First-principles data

According to HISS, a (110)-oriented tetragonal intermetallic CrCu8 surface in I4/mmm (10.8 Å film) has a workfunction of 4.30 eV.

At the r²SCAN+SOC level, a (100)-oriented tetragonal intermetallic Ir8Cu surface in I4/mmm (8.1 Å film) shows a workfunction of 4.87 eV.

According to r2SCAN, the (101) facet of tetragonal NbRu3Ge2 (niobium ruthenium germanide) in P4/mmm (5.7 Å film) has a workfunction of 4.41 eV.

At the r²SCAN+rVV10 level, a (10-10)-oriented trigonal intermetallic AuNiBi2 surface in P-3m1 (7.5 Å film) shows a workfunction of 4.39 eV.

At the r²SCAN+SOC level, a (100)-oriented monoclinic Sc3AsTe surface in P2_1/m (12.8 Å film) shows a workfunction of 2.67 eV.

At the r2SCAN level, the (010) surface of Ca2Pt2Cd in Immm (5.8 Å film) shows a workfunction of 3.60 eV.

According to r²SCAN+SOC, the (10-10) facet of trigonal Cs2BiF6 (cesium bismuth fluoride) in P-3m1 (16.8 Å film) has a workfunction of 5.05 eV.

At the optB88-vdW level, a (100)-oriented monoclinic intermetallic TiNb4 surface in C2/m (6.7 Å film) shows a workfunction of 3.98 eV.